DFT results

Task: estimate the HSE06 + spin-orbit coupling result for positive charge carriers (holes) in Na<sub>3</sub>P<sub>3</sub>O<sub>6</sub>N<sub>3</sub>H<sub>3</sub>·H<sub>2</sub>O (C2, No. 5) (remark: The holes are so heavy that they may hop rather than move in bands, which the calculation assumes).
Answer: Seebeck coefficient α for a doping density of 1e+18/cm³ at 900 K 797 μV K⁻¹, Seebeck coefficient α for a doping density of 1e+19/cm³ at 900 K 599 μV K⁻¹, Seebeck coefficient α for a doping density of 1e+20/cm³ at 900 K 400 μV K⁻¹ and Seebeck coefficient α for a doping density of 1e+21/cm³ at 900 K 202 μV K⁻¹

Q: What does r2SCAN + spin-orbit coupling give for electrons in Ga4Sb3As (I-42m) (remark: The undoped crystal's own electrons and holes change the coefficient by 10 μV/K or more up to 10¹⁸ per cm³ at 600 K and up to 10¹⁹ at 900 K, and the second set's often at heavier doping and lower temperature too. Those values hang on the gap, and on giving electrons and holes the same relaxation time. r2SCAN usually makes a gap too narrow. HSE06 gives these bands a gap of 0.73 eV)?
A: The Seebeck coefficient α for a doping density of 1e+18/cm³ at 900 K is -201 μV K⁻¹, the Seebeck coefficient α for a doping density of 1e+19/cm³ at 900 K is -274 μV K⁻¹ and the Seebeck coefficient α for a doping density of 1e+20/cm³ at 900 K is -152 μV K⁻¹.

Q: What does r2SCAN + spin-orbit coupling give for mobile electrons in zinc telluride (ZnTe) (P6<sub>4</sub>22, No. 181) (remark: The undoped crystal's own electrons and holes change the coefficient by 10 μV/K or more up to 10¹⁸ per cm³ at 900 K, and the second set's often at heavier doping and lower temperature too. Those values hang on the gap, and on giving electrons and holes the same relaxation time. r2SCAN usually makes a gap too narrow. HSE06 gives these bands a gap of 1.28 eV)?
A: The Seebeck coefficient α for a doping density of 1e+18/cm³ at 900 K is -531 μV K⁻¹, the Seebeck coefficient α for a doping density of 1e+19/cm³ at 900 K is -354 μV K⁻¹, the Seebeck coefficient α for a doping density of 1e+20/cm³ at 900 K is -176 μV K⁻¹ and the Seebeck coefficient α for a doping density of 1e+21/cm³ at 900 K is -85 μV K⁻¹.

Task: estimate the r2SCAN + spin-orbit coupling result for positive charge carriers (holes) in MgO<sub>3</sub>Pt (R3c, No. 161) (remark: The undoped crystal's own electrons and holes change the coefficient by 10 μV/K or more up to 10¹⁸ per cm³ at 900 K, and the second set's often at heavier doping and lower temperature too. Those values hang on the gap, and on giving electrons and holes the same relaxation time. r2SCAN usually makes a gap too narrow. HSE06 gives these bands a gap of 2.71 eV).
Answer: Seebeck coefficient α for a doping density of 1e+18/cm³ at 900 K 757 μV K⁻¹, Seebeck coefficient α for a doping density of 1e+19/cm³ at 900 K 617 μV K⁻¹, Seebeck coefficient α for a doping density of 1e+20/cm³ at 900 K 419 μV K⁻¹ and Seebeck coefficient α for a doping density of 1e+21/cm³ at 900 K 222 μV K⁻¹

Q: What does r2SCAN + spin-orbit coupling give for mobile electrons in HfO<sub>5</sub>Y<sub>2</sub> (Cmcm, No. 63)?
A: The Seebeck coefficient α for a doping density of 1e+18/cm³ at 900 K is -556 μV K⁻¹, the Seebeck coefficient α for a doping density of 1e+19/cm³ at 900 K is -360 μV K⁻¹ and the Seebeck coefficient α for a doping density of 1e+20/cm³ at 900 K is -174 μV K⁻¹.

Task: estimate the HSE06 + spin-orbit coupling result for mobile electrons in GaO<sub>4</sub>ScZn (R3m, No. 160).
Answer: Seebeck coefficient α for a doping density of 1e+18/cm³ at 900 K -510 μV K⁻¹, Seebeck coefficient α for a doping density of 1e+19/cm³ at 900 K -315 μV K⁻¹ and Seebeck coefficient α for a doping density of 1e+20/cm³ at 900 K -138 μV K⁻¹

Q: What does HSE06 + spin-orbit coupling give for mobile electrons in ordered Mg<sub>0.5</sub>Hg<sub>0.5</sub>Te (P-4m2, No. 115)?
A: The Seebeck coefficient α for a doping density of 1e+18/cm³ at 900 K is -372 μV K⁻¹, the Seebeck coefficient α for a doping density of 1e+19/cm³ at 900 K is -193 μV K⁻¹ and the Seebeck coefficient α for a doping density of 1e+20/cm³ at 900 K is -107 μV K⁻¹.

Q: What does HSE06 + spin-orbit coupling give for holes in MgSiO3 post-perovskite (Cmcm)?
A: The Seebeck coefficient α for a doping density of 1e+18/cm³ at 900 K is 896 μV K⁻¹, the Seebeck coefficient α for a doping density of 1e+19/cm³ at 900 K is 698 μV K⁻¹, the Seebeck coefficient α for a doping density of 1e+20/cm³ at 900 K is 499 μV K⁻¹ and the Seebeck coefficient α for a doping density of 1e+21/cm³ at 900 K is 302 μV K⁻¹.

Q: What does r2SCAN + spin-orbit coupling give for positive charge carriers (holes) in B<sub>9</sub>Ba<sub>3</sub>InO<sub>18</sub> (P6<sub>3</sub>/m, No. 176)?
A: The Seebeck coefficient α for a doping density of 1e+18/cm³ at 900 K is 794 μV K⁻¹, the Seebeck coefficient α for a doping density of 1e+19/cm³ at 900 K is 596 μV K⁻¹, the Seebeck coefficient α for a doping density of 1e+20/cm³ at 900 K is 398 μV K⁻¹ and the Seebeck coefficient α for a doping density of 1e+21/cm³ at 900 K is 200 μV K⁻¹.

Q: What does HSE06 + spin-orbit coupling give for positive charge carriers (holes) in BeHg<sub>4</sub>Se<sub>5</sub> (I-4, No. 82)?
A: The Seebeck coefficient α for a doping density of 1e+18/cm³ at 900 K is -73 μV K⁻¹, the Seebeck coefficient α for a doping density of 1e+19/cm³ at 900 K is 417 μV K⁻¹, the Seebeck coefficient α for a doping density of 1e+20/cm³ at 900 K is 266 μV K⁻¹ and the Seebeck coefficient α for a doping density of 1e+21/cm³ at 900 K is 115 μV K⁻¹.

Q: What does r2SCAN + spin-orbit coupling give for positive charge carriers (holes) in lithium bifluoride (LiHF<sub>2</sub>) (R-3m, No. 166) (remark: The holes are so heavy that they may hop rather than move in bands, which the calculation assumes)?
A: The Seebeck coefficient α for a doping density of 1e+18/cm³ at 900 K is 949 μV K⁻¹, the Seebeck coefficient α for a doping density of 1e+19/cm³ at 900 K is 751 μV K⁻¹, the Seebeck coefficient α for a doping density of 1e+20/cm³ at 900 K is 552 μV K⁻¹ and the Seebeck coefficient α for a doping density of 1e+21/cm³ at 900 K is 355 μV K⁻¹.

Q: What does HSE06 + spin-orbit coupling give for positive charge carriers (holes) in InMo<sub>3</sub>Se<sub>3</sub> (P6<sub>3</sub>/m, No. 176)?
A: The Seebeck coefficient α for a doping density of 1e+18/cm³ at 900 K is -1 μV K⁻¹, the Seebeck coefficient α for a doping density of 1e+19/cm³ at 900 K is -1 μV K⁻¹ and the Seebeck coefficient α for a doping density of 1e+20/cm³ at 900 K is -3 μV K⁻¹.

Q: What does r2SCAN + spin-orbit coupling give for mobile electrons in BaMgO<sub>7</sub>Si<sub>2</sub>Sr (P2<sub>1</sub>, No. 4)?
A: The Seebeck coefficient α for a doping density of 1e+18/cm³ at 900 K is -539 μV K⁻¹, the Seebeck coefficient α for a doping density of 1e+19/cm³ at 900 K is -342 μV K⁻¹ and the Seebeck coefficient α for a doping density of 1e+20/cm³ at 900 K is -160 μV K⁻¹.

Q: What does r2SCAN + spin-orbit coupling give for holes in La3SiN4F (Pnma)?
A: The Seebeck coefficient α for a doping density of 1e+18/cm³ at 900 K is 742 μV K⁻¹, the Seebeck coefficient α for a doping density of 1e+19/cm³ at 900 K is 543 μV K⁻¹, the Seebeck coefficient α for a doping density of 1e+20/cm³ at 900 K is 345 μV K⁻¹ and the Seebeck coefficient α for a doping density of 1e+21/cm³ at 900 K is 143 μV K⁻¹.

Task: estimate the r2SCAN + spin-orbit coupling result for mobile electrons in Cd<sub>4</sub>NaP<sub>3</sub> (R-3m, No. 166) (remark: The undoped crystal's own electrons and holes change the coefficient by 10 μV/K or more up to 10¹⁸ per cm³ at 600 K and up to 10¹⁸ at 900 K, and the second set's often at heavier doping and lower temperature too. Those values hang on the gap, and on giving electrons and holes the same relaxation time. r2SCAN usually makes a gap too narrow. HSE06 gives these bands a gap of 0.65 eV).
Answer: Seebeck coefficient α for a doping density of 1e+18/cm³ at 900 K -210 μV K⁻¹, Seebeck coefficient α for a doping density of 1e+19/cm³ at 900 K -216 μV K⁻¹ and Seebeck coefficient α for a doping density of 1e+20/cm³ at 900 K -148 μV K⁻¹

Task: estimate the r2SCAN + spin-orbit coupling result for mobile electrons in GeLi (I4<sub>1</sub>/a, No. 88) (remark: The undoped crystal's own electrons and holes change the coefficient by 10 μV/K or more up to 10²⁰ per cm³ at 300 K, up to 10²¹ at 600 K and up to 10²¹ at 900 K, and the second set's often at heavier doping and lower temperature too. Those values, of which some even have their sign reversed, hang on the overlap, and on giving electrons and holes the same relaxation time. r2SCAN can close a real gap. HSE06 gives these bands no gap).
Answer: Seebeck coefficient α for a doping density of 1e+18/cm³ at 900 K 2 μV K⁻¹, Seebeck coefficient α for a doping density of 1e+19/cm³ at 900 K 1 μV K⁻¹, Seebeck coefficient α for a doping density of 1e+20/cm³ at 900 K -14 μV K⁻¹ and Seebeck coefficient α for a doping density of 1e+21/cm³ at 900 K -76 μV K⁻¹

Q: What does r2SCAN + spin-orbit coupling give for positive charge carriers (holes) in CuDyOSe (P4/nmm, No. 129)?
A: The Seebeck coefficient α for a doping density of 1e+18/cm³ at 900 K is 730 μV K⁻¹, the Seebeck coefficient α for a doping density of 1e+19/cm³ at 900 K is 532 μV K⁻¹, the Seebeck coefficient α for a doping density of 1e+20/cm³ at 900 K is 337 μV K⁻¹ and the Seebeck coefficient α for a doping density of 1e+21/cm³ at 900 K is 158 μV K⁻¹.

Task: estimate the HSE06 + spin-orbit coupling result for mobile electrons in As<sub>3</sub>Be<sub>2</sub>Ge<sub>2</sub>P (C2, No. 5).
Answer: Seebeck coefficient α for a doping density of 1e+18/cm³ at 900 K -610 μV K⁻¹, Seebeck coefficient α for a doping density of 1e+19/cm³ at 900 K -415 μV K⁻¹, Seebeck coefficient α for a doping density of 1e+20/cm³ at 900 K -233 μV K⁻¹ and Seebeck coefficient α for a doping density of 1e+21/cm³ at 900 K -118 μV K⁻¹

Task: estimate the HSE06 + spin-orbit coupling result for mobile electrons in MgSe<sub>3</sub>Zn<sub>2</sub> (Cc, No. 9).
Answer: Seebeck coefficient α for a doping density of 1e+18/cm³ at 900 K -406 μV K⁻¹, Seebeck coefficient α for a doping density of 1e+19/cm³ at 900 K -216 μV K⁻¹ and Seebeck coefficient α for a doping density of 1e+20/cm³ at 900 K -74 μV K⁻¹

Q: What does HSE06 + spin-orbit coupling give for electrons in LaCoAl4 (Pmma)?
A: The Seebeck coefficient α for a doping density of 1e+18/cm³ at 900 K is -12 μV K⁻¹, the Seebeck coefficient α for a doping density of 1e+19/cm³ at 900 K is -12 μV K⁻¹, the Seebeck coefficient α for a doping density of 1e+20/cm³ at 900 K is -16 μV K⁻¹ and the Seebeck coefficient α for a doping density of 1e+21/cm³ at 900 K is -46 μV K⁻¹.

Task: estimate the r2SCAN + spin-orbit coupling result for free carriers (electrons) in Na3RhCl6 (P-31c) (remark: The electrons are so heavy that they may hop rather than move in bands, which the calculation assumes).
Answer: Seebeck coefficient α for a doping density of 1e+18/cm³ at 900 K -793 μV K⁻¹, Seebeck coefficient α for a doping density of 1e+19/cm³ at 900 K -594 μV K⁻¹, Seebeck coefficient α for a doping density of 1e+20/cm³ at 900 K -396 μV K⁻¹ and Seebeck coefficient α for a doping density of 1e+21/cm³ at 900 K -196 μV K⁻¹

Q: What does HSE06 + spin-orbit coupling give for positive charge carriers (holes) in Mo<sub>2</sub>N<sub>7</sub>Sr<sub>5</sub> (P-1, No. 2) (remark: The holes are so heavy that they may hop rather than move in bands, which the calculation assumes)?
A: The Seebeck coefficient α for a doping density of 1e+18/cm³ at 900 K is 704 μV K⁻¹, the Seebeck coefficient α for a doping density of 1e+19/cm³ at 900 K is 506 μV K⁻¹, the Seebeck coefficient α for a doping density of 1e+20/cm³ at 900 K is 306 μV K⁻¹ and the Seebeck coefficient α for a doping density of 1e+21/cm³ at 900 K is 86 μV K⁻¹.

Task: estimate the r2SCAN + spin-orbit coupling result for mobile electrons in AgIn<sub>5</sub>Te<sub>8</sub> (P-42m, No. 111) (remark: The undoped crystal's own electrons and holes change the coefficient by 10 μV/K or more up to 10¹⁸ per cm³ at 900 K, and the second set's often at heavier doping and lower temperature too. Those values hang on the gap, and on giving electrons and holes the same relaxation time. r2SCAN usually makes a gap too narrow. HSE06 gives these bands a gap of 0.90 eV).
Answer: Seebeck coefficient α for a doping density of 1e+18/cm³ at 900 K -354 μV K⁻¹, Seebeck coefficient α for a doping density of 1e+19/cm³ at 900 K -328 μV K⁻¹, Seebeck coefficient α for a doping density of 1e+20/cm³ at 900 K -191 μV K⁻¹ and Seebeck coefficient α for a doping density of 1e+21/cm³ at 900 K -92 μV K⁻¹

Task: estimate the r2SCAN + spin-orbit coupling result for positive charge carriers (holes) in C<sub>2</sub>H<sub>5</sub>KN<sub>3</sub>O<sub>3</sub>PS<sub>2</sub> (P-1, No. 2) (remark: The holes are so heavy that they may hop rather than move in bands, which the calculation assumes).
Answer: Seebeck coefficient α for a doping density of 1e+18/cm³ at 900 K 768 μV K⁻¹, Seebeck coefficient α for a doping density of 1e+19/cm³ at 900 K 570 μV K⁻¹, Seebeck coefficient α for a doping density of 1e+20/cm³ at 900 K 371 μV K⁻¹ and Seebeck coefficient α for a doping density of 1e+21/cm³ at 900 K 167 μV K⁻¹

Task: estimate the r2SCAN + spin-orbit coupling result for mobile electrons in In<sub>2</sub>S<sub>3</sub>Si (P-1, No. 2).
Answer: Seebeck coefficient α for a doping density of 1e+18/cm³ at 900 K -688 μV K⁻¹, Seebeck coefficient α for a doping density of 1e+19/cm³ at 900 K -491 μV K⁻¹, Seebeck coefficient α for a doping density of 1e+20/cm³ at 900 K -296 μV K⁻¹ and Seebeck coefficient α for a doping density of 1e+21/cm³ at 900 K -118 μV K⁻¹

Q: What does HSE06 + spin-orbit coupling give for positive charge carriers (holes) in BaCuSb (P6<sub>3</sub>/mmc, No. 194)?
A: The Seebeck coefficient α for a doping density of 1e+18/cm³ at 900 K is 16 μV K⁻¹, the Seebeck coefficient α for a doping density of 1e+19/cm³ at 900 K is 31 μV K⁻¹ and the Seebeck coefficient α for a doping density of 1e+20/cm³ at 900 K is 92 μV K⁻¹.

Q: What does r2SCAN + spin-orbit coupling give for mobile electrons in InO<sub>5</sub>SrTa (C2/c, No. 15)?
A: The Seebeck coefficient α for a doping density of 1e+18/cm³ at 900 K is -546 μV K⁻¹, the Seebeck coefficient α for a doping density of 1e+19/cm³ at 900 K is -350 μV K⁻¹ and the Seebeck coefficient α for a doping density of 1e+20/cm³ at 900 K is -167 μV K⁻¹.

Task: estimate the r2SCAN + spin-orbit coupling result for mobile electrons in double perovskite La<sub>2</sub>LiNbO<sub>6</sub>.
Answer: Seebeck coefficient α for a doping density of 1e+18/cm³ at 900 K -789 μV K⁻¹, Seebeck coefficient α for a doping density of 1e+19/cm³ at 900 K -591 μV K⁻¹, Seebeck coefficient α for a doping density of 1e+20/cm³ at 900 K -393 μV K⁻¹ and Seebeck coefficient α for a doping density of 1e+21/cm³ at 900 K -200 μV K⁻¹

Task: estimate the r2SCAN + spin-orbit coupling result for positive charge carriers (holes) in ordered Hg<sub>0.5</sub>Zn<sub>0.5</sub>Se (Pna2<sub>1</sub>, No. 33) (remark: The undoped crystal's own electrons and holes change the coefficient by 10 μV/K or more up to 10¹⁸ per cm³ at 600 K and up to 10¹⁹ at 900 K, and the second set's often at heavier doping and lower temperature too. Those values, of which some even have their sign reversed, hang on the gap, and on giving electrons and holes the same relaxation time. r2SCAN usually makes a gap too narrow. HSE06 gives these bands a gap of 0.96 eV).
Answer: Seebeck coefficient α for a doping density of 1e+18/cm³ at 900 K -151 μV K⁻¹, Seebeck coefficient α for a doping density of 1e+19/cm³ at 900 K 373 μV K⁻¹, Seebeck coefficient α for a doping density of 1e+20/cm³ at 900 K 268 μV K⁻¹ and Seebeck coefficient α for a doping density of 1e+21/cm³ at 900 K 115 μV K⁻¹

Task: estimate the r2SCAN + spin-orbit coupling result for positive charge carriers (holes) in α-iodic acid.
Answer: Seebeck coefficient α for a doping density of 1e+18/cm³ at 900 K 811 μV K⁻¹, Seebeck coefficient α for a doping density of 1e+19/cm³ at 900 K 613 μV K⁻¹, Seebeck coefficient α for a doping density of 1e+20/cm³ at 900 K 415 μV K⁻¹ and Seebeck coefficient α for a doping density of 1e+21/cm³ at 900 K 219 μV K⁻¹

Task: estimate the r2SCAN + spin-orbit coupling result for positive charge carriers (holes) in potassium lanthanum hexacyanoferrate(II) (KLaFe(CN)<sub>6</sub>) (P-31c, No. 163) (remark: The holes are so heavy that they may hop rather than move in bands, which the calculation assumes).
Answer: Seebeck coefficient α for a doping density of 1e+18/cm³ at 900 K 796 μV K⁻¹, Seebeck coefficient α for a doping density of 1e+19/cm³ at 900 K 597 μV K⁻¹, Seebeck coefficient α for a doping density of 1e+20/cm³ at 900 K 399 μV K⁻¹ and Seebeck coefficient α for a doping density of 1e+21/cm³ at 900 K 200 μV K⁻¹

Q: What does r2SCAN + spin-orbit coupling give for holes in SrLaAgSe2S (Cmcm)?
A: The Seebeck coefficient α for a doping density of 1e+18/cm³ at 900 K is 729 μV K⁻¹, the Seebeck coefficient α for a doping density of 1e+19/cm³ at 900 K is 531 μV K⁻¹, the Seebeck coefficient α for a doping density of 1e+20/cm³ at 900 K is 336 μV K⁻¹ and the Seebeck coefficient α for a doping density of 1e+21/cm³ at 900 K is 162 μV K⁻¹.